Computed values

We ran GGA-PBE on TaV2NbO10 (Amm2) and found that its avg. distance from V to its 5 NNs is 1.824 Å.